Simulation summary

formula	space group	system	functional	remark	result
Ca5 O6 Sr1	No. 12	(010) slab, 5.1 Å film	GW (G₀W₀@r2SCAN)	-	theoretical min. direct gap 3.073 eV
Ba1 Cu1	No. 166	-	DFT (r2SCAN)	-	a 4.453 Å; lattice constant c 25.05 Å
As1 H4 K4 P3	No. 1	-	DFT-PBEsol	-	crystallographic density D_x 1.846 g cm⁻³; mean nearest-neighbour distance 1.872 Å; a 6.058 Å; lattice parameter b 6.377 Å; lattice constant c 8.204 Å; nearest-neighbor distance averaged over P atoms 1.464 Å
Ag2 Mg1 S4 Ti1	No. 82	(100) slab, 8.5 Å film	hybrid DFT (HSE06)	-	specific surface energy 0.46 J/m^2
Ba2Sr2Ca3	R-3m	neutral Ca-on-Ba antisite, 28-atom cell	optB88-vdW	-	near-Fermi-level density of states (DOS, window half-width ≈ 0.4 eV) 1.405 states/eV per atom
Sr2UCu2S5	C2/m	(010) surface, 3.9 Å film	HSEsol	-	maximum atom-resolved spin moment 1.817 Bohr magnetons
Ga5 Pb1 Pd1 Ru5	No. 5	close pair	r2SCAN+SOC	doubtful: it includes the strain energy of another functional's geometry	defect–defect interaction energy (negative if attractive) -0.059 eV
Br1 Eu2 H3	No. 164	neutral He interstitial, 24-atom cell	r2SCANh	-	net spin magnetic moment per cell 56 Bohr magnetons; maximum atom-resolved spin moment 6.609 Bohr magnetons
Br6 Hg2 Na1 Rb1	No. 148	(11-20) slab, 10.7 Å film	hybrid DFT (HSE06)	doubtful: the cells may differ in a second way, such as a distortion that only some of them made, so their differences needn't come from the stated change	CBM depth below vacuum 3.70 eV
Al3 Co1 Ir1 Ni1	No. 38	-	hybrid DFT (HSE06)	doubtful: it includes the strain energy of another functional's geometry	enthalpy of formation -0.85 eV per atom
Mo1 N8 W7	No. 44	-	PET-OMat-S (machine-learned potential)	-	enthalpy of formation -0.30 eV per atom
Ru5 W1	-	(10-10) thin film, about 8 Å thick ({11-20} on the underlying hexagonal axes), with Cu for the outermost Ru	hybrid DFT (HSE06)	-	near-Fermi-level density of states (DOS, window half-width ≈ 0.2 eV) 0.669 states/eV per atom
tausonite (SrTiO₃)	-	Zn-for-Ti substitution, 1 in 8	DFT-PBEsol	doubtful: the moment doesn't fit the electron count, so bands are partly filled on this k-mesh	net spin magnetic moment per cell 1.351 Bohr magnetons; maximum atom-resolved spin moment 0.160 Bohr magnetons
Rh2 Sr1 Zn1	-	(11-20) thin film, about 11 Å thick (on the ordered crystal's own axes), with Ru for the outermost Rh	HISS	-	near-Fermi-level density of states (DOS, window half-width ≈ 0.2 eV) 0.449 states/eV per atom
Fe1 Hf3 Sn2 Zr3	No. 189	-	DFT-PBEsol	-	near-Fermi-level density of states (DOS, window half-width ≈ 0.4 eV) 0.942 states/eV per atom; mixing energy relative to Zr₆FeSn₂ and Hf₆FeSn₂ in the P-62m structure 31.04 meV atom⁻¹
As1 Ca1 Li1	No. 129	-	DFT (LDA)	-	theoretical min. direct gap 0.981 eV